Relaxed structures from a DFT study of interstitial O near the interface of Al2O3 on GaN(0001)

They can include metastable forms and reference structures, such as a clean host or a free molecule. Learned potentials proposed many of the starting structures, and made any amorphous part.

A periodic cell (Al52Ga75H4N75O80, charge +2, net moment 2 μB), relaxed in r2SCAN:
286
Lattice="11.4785 0 0 -0.4415 11.47 0 -0.3313 -0.3754 23.6772" pbc="T T T"
N 7.843 5.509 0.027
N 0.784 10.089 0.025
N 8.721 2.462 0.099
N 2.514 4.012 0.064
N 10.936 4.794 0.121
N 6.953 8.559 0.143
N 6.517 0.173 0.201
N 0.323 1.692 0.181
N 4.736 6.271 0.158
N 1.673 7.071 0.241
N 3.892 9.369 0.177
N 10.033 7.841 0.287
N 9.145 10.888 0.263
Ga 5.144 1.488 0.643
Ga 7.326 3.75 0.626
Ga 2.154 2.2 0.666
Ga 10.457 3.009 0.727
Ga 4.298 4.476 0.726
Ga 2.534 10.631 0.721
Ga 8.278 0.72 0.797
Ga 1.221 5.252 0.759
Ga 9.551 6.02 0.765
Ga 6.538 6.76 0.752
Ga 3.473 7.581 0.796
Ga 0.331 8.365 0.814
Ga 5.655 9.83 0.802
Ga 10.954 11.333 0.763
Ga 8.669 9.09 0.867
N 5.171 1.446 2.643
N 2.11 2.211 2.648
N 7.354 3.752 2.63
N 8.263 0.672 2.728
N 10.48 2.973 2.73
N 4.283 4.501 2.7
N 1.219 5.274 2.732
N 9.592 6.03 2.746
N 6.517 6.795 2.722
N 3.423 7.567 2.743
N 5.633 9.853 2.745
N 2.526 10.628 2.696
N 10.942 11.372 2.715
N 0.342 8.337 2.76
N 8.713 9.097 2.8
Ga 10.93 4.775 3.221
Ga 6.484 0.181 3.332
Ga 3.425 0.937 3.319
Ga 0.37 1.679 3.289
Ga 8.645 2.473 3.252
Ga 5.608 3.22 3.298
Ga 2.537 3.978 3.333
Ga 7.815 5.504 3.328
Ga 4.749 6.281 3.335
Ga 3.856 9.363 3.346
Ga 1.666 7.062 3.369
Ga 10.05 7.821 3.368
Ga 6.943 8.575 3.384
Ga 0.788 10.119 3.385
Ga 9.168 10.892 3.366
N 8.63 2.458 5.197
N 6.493 0.174 5.288
N 3.407 0.942 5.288
N 0.353 1.705 5.271
N 5.605 3.229 5.268
N 2.505 3.988 5.309
O 10.932 4.755 5.298
N 7.854 5.51 5.296
N 4.752 6.293 5.298
N 1.644 7.046 5.327
N 10.065 7.801 5.332
N 6.965 8.589 5.333
N 3.851 9.359 5.304
N 0.772 10.118 5.34
N 9.186 10.896 5.33
Ga 10.408 2.887 5.621
Ga 8.253 0.662 5.919
Ga 5.174 1.446 5.925
Ga 7.357 3.742 5.915
Ga 4.301 4.508 5.912
Ga 6.519 6.803 5.937
Ga 3.435 7.578 5.937
Ga 5.62 9.863 5.937
Ga 11.387 -0.074 5.99
Ga 2.107 2.202 5.974
Ga 1.293 5.295 6.006
Ga 9.551 6.076 5.982
Ga 0.342 8.338 5.984
Ga 8.737 9.107 5.958
Ga 2.54 10.633 5.966
N 10.073 2.876 7.525
N 8.258 0.624 7.879
N 5.202 1.449 7.876
N 2.176 2.191 7.937
N 7.338 3.769 7.867
N 4.29 4.532 7.856
N 9.626 6.022 7.913
N 6.56 6.815 7.881
N 3.45 7.587 7.884
N 0.353 8.317 7.938
N 8.774 9.112 7.909
N 5.63 9.863 7.884
N 2.541 10.629 7.919
N -0.057 -0.073 7.956
N 1.262 5.317 7.95
N 11.019 3.102 8.337
Ga 6.49 0.16 8.547
Ga 5.579 3.248 8.499
Ga 4.783 6.31 8.486
Ga 6.986 8.621 8.511
Ga 3.875 9.366 8.542
Ga 3.489 0.912 8.591
Ga 8.462 2.388 8.555
Ga 2.581 3.984 8.57
Ga 7.839 5.528 8.569
Ga 1.726 7.111 8.592
Ga 10.063 7.836 8.596
Ga 0.81 10.069 8.626
Ga 9.203 10.897 8.588
Ga 11.015 5.026 8.748
Ga 0.602 1.509 8.803
N 8.765 2.472 10.434
N 5.65 3.264 10.416
N 4.799 6.329 10.404
N 7.005 8.677 10.436
N 6.517 0.252 10.488
N 3.429 0.929 10.541
N 2.617 3.978 10.522
N 7.838 5.547 10.519
N 10.082 7.769 10.54
N 3.871 9.386 10.477
N 9.239 10.901 10.527
N 10.91 4.81 10.647
N 1.721 7.046 10.563
N 0.817 10.024 10.585
N 0.406 1.615 10.722
Ga 10.506 2.943 11.132
Ga 7.406 3.74 11.06
Ga 4.405 4.569 11.081
Ga 1.287 5.243 11.078
Ga 6.525 6.884 11.076
Ga 3.517 7.602 11.099
Ga 8.78 9.124 11.105
Ga 5.651 9.928 11.07
Ga 8.302 0.678 11.178
Ga 5.186 1.524 11.166
Ga 2.558 10.617 11.225
Ga 2.194 2.219 11.289
Ga 9.534 6.06 11.334
Ga 0.355 8.245 11.278
Ga -0.497 11.253 11.353
H 8.344 0.667 12.707
O 6.596 7.41 12.829
O 4.833 1.937 12.92
O 7.334 3.376 12.864
O 4.789 4.787 12.915
O 1.155 5.047 12.884
O 3.892 7.51 12.892
O 9.086 8.973 12.924
O 5.346 10.008 12.876
O 1.853 2.483 13.095
O 10.399 3.026 13.06
O -0.237 10.703 13.12
O 2.564 10.855 13.097
O 9.023 6.147 13.152
O 0.233 7.854 13.168
Al 5.605 3.311 13.748
Al 8.144 7.696 13.685
Al 0.5 3.62 13.819
Al 5.304 8.392 13.819
Al 8.733 2.913 13.891
Al 4.039 6.07 13.931
Al 4.177 10.906 13.939
Al 0.856 6.401 13.98
Al 10.574 9.206 14.103
Al 1.141 11.155 14.336
Al 2.811 2.428 14.606
O 8.654 1.337 14.743
O -0.29 5.237 14.824
O 2.449 6.218 14.783
Al 9.339 5.748 14.935
O 6.97 8.637 14.859
O 5.528 0.489 15.011
O 4.117 3.613 14.995
O 4.253 9.431 14.97
O 5.101 6.87 15.057
O 9.657 7.64 15.105
O 0.411 0.802 15.186
O 3.03 0.756 15.236
O 6.658 2.991 15.216
O 8.984 4.025 15.188
O 0.715 9.632 15.242
O 9.44 10.254 15.228
Al 10.138 0.51 15.383
O 1.331 3.175 15.399
Al 7.022 1.186 15.593
O 7.537 5.956 15.652
Al 7.956 9.658 15.959
Al 6.507 7.329 16.137
Al 7.46 4.234 16.29
Al 4.498 0.85 16.505
Al 2.427 6.508 16.529
Al -0.154 5.069 16.634
O 7.249 11.115 16.565
Al 0.6 1.986 16.662
Al 4.343 3.977 16.73
Al 4.071 9.172 16.663
O 10.309 1.451 16.856
O 0.742 6.515 16.877
O 2.59 8.231 16.86
Al 0.977 9.109 16.901
O 9.735 5.835 16.96
Al 9.622 7.621 17.032
O 7.97 8.281 17.089
O 6.138 1.463 17.205
O 3.795 2.381 17.265
O 5.325 8.065 17.349
O 5.918 4.543 17.361
O 3.221 5.218 17.425
O 10.766 8.914 17.44
O -0.031 3.568 17.53
O 3.973 10.766 17.46
O 8.492 3.837 17.775
Al 9.542 2.474 18.04
Al 7.13 0.39 18.085
O 1.505 1.415 18.134
O 1.553 9.869 18.48
Al 9.051 5.373 18.699
O 8.475 1.206 18.773
Al 3.263 2.324 18.95
O 9.691 7.229 19.004
Al 5.063 7.687 19.063
Al 10.262 9.32 19.118
Al 1.521 -0.013 19.213
Al 5.878 4.649 19.189
O 5.894 10.807 19.251
O -0.64 11.035 19.305
Al 0.291 3.477 19.399
O 2.115 3.687 19.366
Al 2.917 5.328 19.375
O 4.637 6.022 19.428
O 1.66 6.651 19.449
O 3.741 8.822 19.433
O 8.672 10.135 19.363
Al 4.082 10.663 19.358
O 10.547 2.206 19.514
O 10.685 4.966 19.481
O 3.384 0.614 19.602
Al 1.937 8.454 19.647
Al 9.85 0.511 19.678
O 4.785 3.284 19.654
O 7.52 5.221 19.701
Al -0.203 6.678 19.821
O 6.493 8.1 19.933
Al 7.099 9.697 19.858
O 0.106 8.516 20.079
O 1.568 -0.274 21.138
O 6.711 2.089 21.337
O 0.517 3.621 21.323
O 3.026 5.151 21.302
O 3.971 10.632 21.325
O 9.313 0.639 21.413
O 3.392 2.293 21.549
Al 5.217 2.945 21.523
O 5.791 4.774 21.526
O 2.029 8.65 21.47
O 8.943 3.866 21.58
Al 7.585 5.141 21.625
O 10.784 6.334 21.569
O 7.223 9.766 21.631
Al 3.156 0.465 21.657
O 8.013 6.927 21.723
O 4.824 7.65 21.743
O 10.016 9.268 21.735
Al 0.466 9.593 21.748
Al 2.223 3.649 21.841
Al 8.331 2.138 21.874
Al 10.589 4.532 21.892
Al 6.622 8.075 21.873
Al 4.467 5.905 21.964
Al 3.656 9.01 21.993
Al 9.618 7.537 22.131
Al 8.751 10.48 22.118
H -0.031 1.298 22.836
H 6.207 -0.238 22.857
H 1.339 6.729 22.898
N 3.078 0.514 23.639
N 5.238 2.87 23.634

A periodic cell (Al52Ga75H4N75O80, charge +2, net moment 2 μB), relaxed in r2SCAN:
286
Lattice="11.4785 0 0 -0.4415 11.47 0 -0.3313 -0.3754 23.6772" pbc="T T T"
N 7.857 5.498 0.036
N 0.795 10.09 0.028
N 8.739 2.456 0.098
N 2.531 4.004 0.065
N 10.952 4.79 0.122
N 4.754 6.268 0.146
N 6.964 8.555 0.146
N 6.543 0.17 0.219
N 0.334 1.683 0.163
N 1.685 7.064 0.247
N 3.909 9.366 0.172
N 10.04 7.836 0.287
N 9.155 10.891 0.278
Ga 5.163 1.48 0.643
Ga 2.162 2.18 0.648
Ga 7.356 3.736 0.648
Ga 10.474 2.999 0.723
Ga 4.33 4.468 0.703
Ga 2.549 10.623 0.719
Ga 8.3 0.731 0.832
Ga 1.234 5.243 0.762
Ga 9.565 6.014 0.77
Ga 6.553 6.754 0.752
Ga 3.492 7.576 0.783
Ga 0.338 8.365 0.805
Ga 5.67 9.828 0.806
Ga 10.966 11.335 0.776
Ga 8.68 9.089 0.87
N 5.192 1.437 2.645
N 2.115 2.171 2.624
N 10.507 2.965 2.706
N 7.41 3.727 2.663
N 4.34 4.489 2.67
N 6.532 6.788 2.724
N 3.447 7.562 2.73
N 0.348 8.341 2.749
N 2.545 10.61 2.693
N 10.955 11.379 2.729
N 8.293 0.694 2.768
N 1.24 5.258 2.755
N 9.608 6.023 2.752
N 8.725 9.093 2.802
N 5.652 9.854 2.752
Ga 2.601 3.926 3.246
Ga 10.928 4.746 3.225
Ga 6.512 0.182 3.345
Ga 3.445 0.919 3.309
Ga 0.366 1.693 3.327
Ga 8.726 2.481 3.347
Ga 5.656 3.204 3.3
Ga 7.829 5.496 3.336
Ga 4.764 6.27 3.328
Ga 1.683 7.082 3.326
Ga 10.06 7.816 3.369
Ga 6.957 8.569 3.388
Ga 3.877 9.355 3.35
Ga 0.8 10.121 3.381
Ga 9.182 10.886 3.379
N 2.607 3.903 5.194
N 6.528 0.175 5.301
N 3.438 0.911 5.278
N 0.355 1.715 5.303
N 8.763 2.483 5.317
N 5.668 3.207 5.27
O 10.946 4.753 5.303
N 7.85 5.509 5.3
N 4.745 6.279 5.296
N 1.647 7.053 5.298
N 10.068 7.801 5.334
N 6.968 8.581 5.337
N 3.866 9.338 5.312
N 0.782 10.109 5.334
N 9.191 10.883 5.334
Ga 1.346 5.225 5.636
Ga 8.289 0.674 5.948
Ga 5.196 1.433 5.93
Ga 2.129 2.164 5.945
Ga 7.412 3.73 5.945
Ga 4.351 4.478 5.889
Ga 6.511 6.8 5.938
Ga 3.427 7.561 5.944
Ga 5.635 9.865 5.943
Ga 11.391 -0.082 5.982
Ga 10.503 2.903 6.003
Ga 9.539 6.087 5.983
Ga 0.337 8.337 5.987
Ga 8.736 9.104 5.969
Ga 2.55 10.614 5.96
N 1.517 4.904 7.546
N 4.384 4.489 7.84
N -0.098 -0.044 7.938
N 8.29 0.671 7.9
N 5.182 1.44 7.881
N 2.119 2.12 7.911
N 10.518 2.996 7.943
N 7.438 3.741 7.895
N 9.517 6.06 7.91
N 6.488 6.831 7.882
N 3.386 7.568 7.902
N 0.298 8.402 7.939
N 8.747 9.105 7.918
N 5.627 9.883 7.891
N 2.529 10.602 7.912
N 0.829 5.612 8.337
Ga 5.685 3.204 8.505
Ga 4.733 6.297 8.501
Ga 6.963 8.625 8.521
Ga 3.88 9.369 8.543
Ga 6.513 0.195 8.554
Ga 3.452 0.872 8.586
Ga 8.722 2.429 8.554
Ga 2.783 3.771 8.57
Ga 7.751 5.55 8.571
Ga 10.036 7.824 8.612
Ga 0.763 10.164 8.622
Ga 9.184 10.889 8.585
Ga 0.353 1.695 8.651
Ga 1.674 7.357 8.731
Ga 10.585 4.736 8.751
N 5.622 3.26 10.424
N 4.758 6.332 10.416
N 6.974 8.675 10.447
N 6.48 0.257 10.495
N 3.394 0.933 10.533
N 8.732 2.455 10.481
N 2.584 3.989 10.47
N 7.788 5.547 10.525
N 3.846 9.386 10.477
N 9.208 10.895 10.526
N 0.335 1.654 10.631
N 10.805 4.744 10.647
N 1.689 7.089 10.64
N 10.056 7.761 10.555
N 0.787 10.043 10.578
Ga 1.196 5.241 10.987
Ga 7.383 3.726 11.063
Ga 4.377 4.569 11.085
Ga 6.489 6.887 11.092
Ga 3.5 7.614 11.136
Ga 8.752 9.125 11.114
Ga 5.624 9.936 11.078
Ga 8.265 0.669 11.191
Ga 5.143 1.524 11.176
Ga 2.117 2.214 11.218
Ga 10.451 2.907 11.211
Ga 2.529 10.62 11.22
Ga 9.488 6.052 11.342
Ga 0.303 8.283 11.321
Ga -0.526 11.283 11.321
H 8.299 0.611 12.721
O 1.1 5.045 12.817
O 6.578 7.413 12.845
O 4.775 1.956 12.937
O 7.314 3.372 12.873
O 4.78 4.793 12.91
O 3.891 7.527 12.915
O 9.067 8.973 12.932
O 5.318 10.023 12.883
O 1.837 2.478 13.036
O 10.389 2.995 13.116
O -0.258 10.713 13.101
O 2.542 10.836 13.087
O 9.005 6.144 13.163
O 0.205 7.861 13.188
Al 8.129 7.694 13.698
Al 5.602 3.314 13.755
Al 0.508 3.614 13.806
Al 5.295 8.415 13.833
Al 8.706 2.914 13.921
Al 4.044 6.076 13.932
Al 0.846 6.386 13.947
Al 4.145 10.927 13.957
Al 10.556 9.21 14.11
Al 1.128 11.137 14.323
Al 2.851 2.404 14.518
O 8.653 1.332 14.754
O -0.28 5.234 14.824
O 2.439 6.193 14.753
Al 9.338 5.752 14.944
O 6.958 8.644 14.87
O 5.541 0.497 15.01
O 4.128 3.607 14.987
O 4.248 9.448 14.983
O 5.084 6.873 15.079
O 9.635 7.644 15.112
O 3.063 0.737 15.192
O 0.428 0.788 15.193
O 6.669 2.989 15.218
O 8.975 4.037 15.2
O 0.699 9.617 15.234
O 9.436 10.265 15.233
Al 10.151 0.522 15.382
O 1.375 3.15 15.35
Al 7.03 1.182 15.602
O 7.53 5.964 15.668
Al 7.954 9.662 15.964
Al 6.499 7.336 16.149
Al 7.453 4.239 16.297
Al 4.508 0.858 16.503
Al 2.439 6.518 16.497
Al 0.632 2.007 16.643
Al -0.135 5.108 16.636
O 7.246 11.113 16.575
Al 4.331 3.976 16.722
Al 4.077 9.185 16.674
O 10.327 1.499 16.834
O 0.745 6.579 16.838
O 2.607 8.233 16.846
Al 0.968 9.062 16.887
O 9.744 5.842 16.961
Al 9.608 7.626 17.04
O 7.961 8.29 17.099
O 6.146 1.469 17.212
O 3.799 2.379 17.264
O 5.909 4.538 17.36
O 3.209 5.223 17.412
O 5.328 8.076 17.361
O 10.753 8.917 17.439
O 0.047 3.606 17.511
O 3.981 10.778 17.469
O 8.496 3.841 17.778
Al 9.527 2.468 18.037
Al 7.129 0.388 18.092
O 1.517 1.417 18.127
O 1.547 9.853 18.465
Al 9.057 5.374 18.703
O 8.484 1.197 18.769
Al 3.275 2.321 18.951
O 9.688 7.224 19.009
Al 5.068 7.688 19.072
Al 10.273 9.332 19.115
Al 1.534 -0.018 19.196
Al 5.882 4.643 19.188
O 5.904 10.805 19.26
O -0.63 11.044 19.298
Al 0.307 3.482 19.38
O 2.135 3.686 19.375
Al 2.916 5.334 19.369
O 4.639 6.019 19.424
O 1.655 6.652 19.439
O 3.742 8.823 19.435
O 8.684 10.138 19.37
Al 4.092 10.664 19.365
O 10.554 2.217 19.492
O 10.695 4.967 19.473
O 3.39 0.61 19.603
Al 1.937 8.455 19.644
Al 9.863 0.516 19.68
O 4.8 3.273 19.656
O 7.523 5.217 19.702
Al -0.205 6.68 19.824
O 6.502 8.099 19.937
Al 7.112 9.695 19.862
O 0.105 8.517 20.081
O 1.577 -0.28 21.132
O 6.729 2.08 21.328
O 0.526 3.619 21.316
O 3.029 5.157 21.3
O 3.981 10.63 21.323
O 9.331 0.64 21.415
Al 5.236 2.935 21.523
O 5.8 4.767 21.525
O 2.034 8.647 21.469
O 3.407 2.291 21.554
O 8.954 3.863 21.581
Al 7.594 5.135 21.627
O 10.789 6.331 21.569
O 7.236 9.765 21.637
Al 3.165 0.461 21.653
O 8.018 6.92 21.727
O 4.833 7.648 21.737
O 10.024 9.269 21.747
Al 2.233 3.648 21.833
Al 0.473 9.594 21.75
Al 8.343 2.135 21.878
Al 10.601 4.527 21.893
Al 6.631 8.074 21.876
Al 4.478 5.903 21.954
Al 3.664 9.008 21.987
Al 9.623 7.535 22.132
Al 8.761 10.484 22.13
H -0.031 1.279 22.819
H 6.251 -0.238 22.875
H 1.348 6.714 22.903
N 3.098 0.504 23.633
N 5.27 2.857 23.633

A periodic cell (Al52Ga75H4N75O80, charge +1, net moment 1 μB), relaxed in r2SCAN:
286
Lattice="11.4785 0 0 -0.4415 11.47 0 -0.3313 -0.3754 23.6772" pbc="T T T"
N 7.844 5.499 0.029
N 0.785 10.091 0.028
N 8.725 2.454 0.093
N 2.516 4.007 0.075
N 10.939 4.788 0.113
N 6.954 8.556 0.143
N 6.527 0.173 0.218
N 0.328 1.684 0.172
N 4.738 6.267 0.15
N 1.673 7.064 0.245
N 3.895 9.369 0.177
N 10.033 7.837 0.284
N 9.146 10.889 0.278
Ga 7.341 3.737 0.647
Ga 5.148 1.484 0.654
Ga 2.151 2.19 0.676
Ga 10.461 2.999 0.724
Ga 4.308 4.472 0.727
Ga 2.536 10.629 0.729
Ga 8.286 0.729 0.83
Ga 1.215 5.245 0.772
Ga 9.554 6.013 0.767
Ga 6.54 6.754 0.753
Ga 3.477 7.577 0.792
Ga 0.33 8.364 0.812
Ga 5.659 9.829 0.81
Ga 10.957 11.335 0.783
Ga 8.672 9.087 0.873
N 5.172 1.441 2.651
N 2.102 2.197 2.654
N 10.486 2.958 2.697
N 7.383 3.728 2.655
N 4.302 4.494 2.694
N 1.21 5.264 2.748
N 9.586 6.026 2.738
N 6.514 6.792 2.718
N 3.43 7.567 2.734
N 2.53 10.624 2.7
N 10.946 11.377 2.733
N 8.276 0.688 2.762
N 0.341 8.338 2.752
N 8.715 9.092 2.801
N 5.64 9.855 2.75
Ga 10.9 4.742 3.236
Ga 6.494 0.185 3.349
Ga 3.423 0.935 3.332
Ga 0.351 1.695 3.338
Ga 8.702 2.478 3.339
Ga 5.629 3.211 3.312
Ga 2.556 3.962 3.313
Ga 7.81 5.497 3.331
Ga 4.749 6.277 3.339
Ga 1.669 7.069 3.351
Ga 10.052 7.812 3.37
Ga 6.947 8.571 3.392
Ga 3.862 9.362 3.355
Ga 0.788 10.116 3.394
Ga 9.171 10.886 3.383
O 10.852 4.724 5.235
N 6.505 0.18 5.3
N 3.408 0.941 5.299
N 0.346 1.71 5.307
N 8.72 2.467 5.298
N 5.631 3.219 5.276
N 2.535 3.976 5.281
N 7.821 5.507 5.287
N 4.739 6.29 5.298
N 1.652 7.047 5.307
N 10.07 7.794 5.33
N 6.965 8.585 5.337
N 3.857 9.358 5.309
N 0.777 10.1 5.344
N 9.185 10.882 5.335
Ga 1.224 5.256 5.793
Ga 8.269 0.664 5.948
Ga 5.176 1.444 5.943
Ga 7.387 3.729 5.943
Ga 4.32 4.5 5.918
Ga 6.502 6.802 5.944
Ga 3.43 7.576 5.947
Ga 5.628 9.868 5.948
Ga 11.39 -0.088 5.992
Ga 2.104 2.209 5.987
Ga 10.46 2.869 5.985
Ga 9.512 6.08 5.97
Ga 0.346 8.317 6.003
Ga 8.74 9.097 5.972
Ga 2.541 10.63 5.972
N 0.662 5.115 7.596
N -0.068 -0.08 7.945
N 8.277 0.636 7.895
N 5.173 1.445 7.891
N 2.106 2.229 7.948
N 10.445 2.872 7.913
N 7.432 3.729 7.888
N 4.399 4.505 7.853
N 9.479 6.055 7.889
N 6.504 6.834 7.882
N 3.469 7.631 7.889
N 8.779 9.088 7.917
N 5.649 9.888 7.89
N 2.532 10.633 7.921
N 0.361 8.302 7.956
Ga 5.68 3.213 8.509
Ga 4.753 6.313 8.506
Ga 6.985 8.622 8.516
Ga 3.899 9.404 8.548
Ga 6.508 0.192 8.555
Ga 3.424 0.923 8.596
Ga 8.687 2.391 8.555
Ga 10.589 4.669 8.595
N 1.572 5.353 8.572
Ga 7.75 5.538 8.57
Ga 10.068 7.782 8.603
Ga 0.785 10.104 8.625
Ga 9.199 10.877 8.579
Ga 0.357 1.684 8.651
Ga 2.792 3.882 8.679
Ga 1.789 7.256 8.725
N 5.659 3.255 10.426
N 4.779 6.328 10.427
N 6.999 8.669 10.444
N 6.5 0.25 10.493
N 3.41 0.922 10.544
N 8.74 2.435 10.48
N 10.814 4.732 10.511
N 7.8 5.537 10.522
N 10.08 7.752 10.547
N 3.874 9.393 10.485
N 9.227 10.89 10.521
N 0.362 1.655 10.636
N 2.687 3.931 10.608
N 0.803 10.042 10.582
N 1.73 7.117 10.667
Ga 1.227 5.223 10.822
Ga 7.408 3.715 11.065
Ga 4.428 4.56 11.126
Ga 6.513 6.88 11.089
Ga 3.523 7.617 11.144
Ga 8.782 9.114 11.099
Ga 5.652 9.932 11.07
Ga 8.283 0.659 11.19
Ga 5.165 1.523 11.164
Ga 10.471 2.925 11.155
Ga 2.548 10.617 11.219
Ga 2.15 2.202 11.267
Ga 9.526 6.024 11.287
Ga 0.335 8.274 11.303
Ga -0.507 11.289 11.308
H 8.314 0.585 12.72
O 1.035 5.036 12.727
O 6.605 7.404 12.845
O 4.828 1.935 12.928
O 7.331 3.365 12.881
O 4.836 4.799 12.947
O 3.925 7.527 12.924
O 9.087 8.979 12.924
O 5.361 10.01 12.882
O 1.823 2.452 13.089
O 10.385 3.002 13.075
O 9.035 6.136 13.132
O -0.241 10.731 13.098
O 2.569 10.853 13.1
O 0.217 7.882 13.188
Al 8.162 7.688 13.68
Al 5.613 3.301 13.756
Al 0.494 3.627 13.767
Al 5.324 8.4 13.829
Al 8.73 2.903 13.896
Al 4.055 6.073 13.936
Al 0.844 6.366 13.867
Al 4.186 10.904 13.931
Al 10.579 9.223 14.085
Al 1.138 11.172 14.318
Al 2.797 2.433 14.59
O 2.424 6.176 14.721
O 8.646 1.331 14.754
O -0.284 5.243 14.792
Al 9.345 5.738 14.913
O 6.972 8.63 14.868
O 5.52 0.491 15.016
O 4.11 3.604 14.995
O 4.268 9.438 14.975
O 5.087 6.864 15.094
O 9.636 7.628 15.1
O 0.404 0.81 15.178
O 3.016 0.77 15.243
O 6.652 2.985 15.236
O 8.986 4.018 15.191
O 0.711 9.657 15.236
O 9.442 10.251 15.228
Al 10.136 0.508 15.376
O 1.315 3.194 15.381
Al 7.016 1.179 15.601
O 7.537 5.947 15.657
Al 7.961 9.649 15.962
Al 6.511 7.323 16.145
Al 7.464 4.23 16.294
Al 4.486 0.849 16.503
Al 2.421 6.492 16.476
Al 0.598 1.983 16.645
Al -0.141 5.047 16.599
O 7.246 11.103 16.568
Al 4.348 3.975 16.724
Al 4.071 9.165 16.66
O 2.585 8.219 16.824
O 10.309 1.432 16.859
O 0.756 6.476 16.894
Al 0.982 9.111 16.883
O 9.748 5.819 16.952
Al 9.626 7.602 17.016
O 7.976 8.274 17.095
O 6.133 1.449 17.214
O 3.801 2.383 17.272
O 5.921 4.537 17.368
O 3.231 5.226 17.404
O 5.332 8.073 17.36
O 10.774 8.893 17.428
O -0.047 3.555 17.524
O 3.965 10.76 17.46
O 8.495 3.827 17.779
Al 9.553 2.468 18.037
Al 7.133 0.381 18.088
O 1.502 1.409 18.122
O 1.553 9.861 18.471
Al 9.059 5.363 18.692
O 8.479 1.2 18.773
Al 3.273 2.327 18.954
O 9.695 7.216 18.998
Al 5.062 7.684 19.066
Al 10.264 9.31 19.102
Al 1.522 -0.016 19.201
Al 5.882 4.644 19.193
O 2.118 3.689 19.344
O 5.895 10.799 19.254
O -0.639 11.025 19.294
Al 0.297 3.469 19.391
Al 2.913 5.33 19.358
O 4.636 6.018 19.428
O 3.735 8.818 19.43
O 8.675 10.124 19.354
Al 4.081 10.66 19.355
O 10.554 2.196 19.515
O 10.686 4.954 19.49
O 1.66 6.65 19.457
O 3.382 0.612 19.599
Al 1.931 8.451 19.647
Al 9.853 0.502 19.675
O 4.79 3.278 19.66
O 7.526 5.216 19.701
Al -0.202 6.671 19.815
O 6.492 8.095 19.938
Al 7.103 9.69 19.859
O 0.101 8.513 20.076
O 1.565 -0.275 21.133
O 6.713 2.081 21.333
O 0.527 3.615 21.318
O 3.027 5.142 21.297
O 3.968 10.63 21.322
O 9.314 0.63 21.411
Al 5.223 2.94 21.53
O 5.794 4.77 21.523
O 2.026 8.654 21.47
O 3.392 2.291 21.55
O 8.945 3.858 21.578
Al 7.589 5.134 21.628
O 10.785 6.332 21.565
O 7.23 9.762 21.633
Al 3.154 0.462 21.66
O 8.013 6.922 21.724
O 4.821 7.648 21.741
O 10.016 9.268 21.741
Al 0.462 9.595 21.751
Al 8.332 2.13 21.875
Al 2.225 3.647 21.855
Al 10.594 4.527 21.884
Al 6.622 8.072 21.877
Al 4.467 5.9 21.958
Al 3.654 9.009 21.995
Al 9.619 7.534 22.131
Al 8.753 10.479 22.133
H -0.021 1.28 22.827
H 6.229 -0.232 22.874
H 1.335 6.713 22.901
N 3.082 0.511 23.64
N 5.249 2.864 23.638
